compound & symmetry & theory & result \\
\hline
PaHTe2 & R3m & r2SCAN+rVV10 & hole mass (in the ab plane) 2.1 m_e; hole mass (along c) 0.47 m_e \\
Fr$_{4}$CdAs$_{2}$ & R$\bar{3}$m & r2SCAN+rVV10 & hole mass (in the ab plane) 1.1 m_e; hole mass (along c) 1.2 m_e \\
Ra$_{3}$MgTaNbO$_{9}$ & P3m1 & r²SCAN & hole mass (in the ab plane) 2.5 m_e; hole mass (along c) 2.8 m_e \\
zircon-type ThGeO$_{4}$ & - & r²SCAN & hole mass (in the ab plane) 0.76 m_e; hole mass (along c) 20 m_e \\
Ba$_{3}$IrO$_{6}$ & C2/m & r²SCAN & hole mass (along b) 2.4 m_e; hole mass (at 27° from the normal to the bc plane) 6.2 m_e; hole mass (at 27° from c) 7.3 m_e \\
Yb(OH)$_{2}$Cl & P2$_{1}$/m & r2SCAN+rVV10 & hole mass (at 9° from a) 1.0 m_e; hole mass (at 9° from the normal to the ab plane) 4.4 m_e; hole mass (along b) 4.9 m_e \\
LiMnP & P4/nmm & r²SCAN & hole mass (in the ab plane) 0.72 m_e; hole mass (along c) 5.2 m_e \\
Na$_{3}$Ho$_{2}$ScSe$_{6}$ & C2/m & r2SCAN+rVV10 & hole mass (along b) 0.48 m_e; hole mass (along a) 0.48 m_e; hole mass (normal to the ab plane) 3.4 m_e \\
HgFeF6 & P-1 & r2SCAN+U & hole mass (at 7° from [1−11]) 1.3 m_e; hole mass (at 14° from [11−1]) 5.2 m_e; hole mass (at 8° from [1−1−1]) 36 m_e \\
Zn$_{2}$O(SO$_{4}$) & C2/m & r²SCAN & hole mass (at 12° from a) 1.0 m_e; hole mass (at 12° from the normal to the ab plane) 5.7 m_e; hole mass (along b) 7.3 m_e \\
Rb$_{2}$PbSnSb$_{2}$ & P3m1 & r2SCAN+rVV10 & hole mass (in the ab plane) 0.54 m_e; hole mass (along c) 0.18 m_e \\
ordered Cs$_{1.5}$Na$_{0.5}$ZnSn & Pm & r²SCAN & hole mass (at 7° from c) 1.3 m_e; hole mass (along b) 1.6 m_e; hole mass (at 7° from the normal to the bc plane) 2.6 m_e \\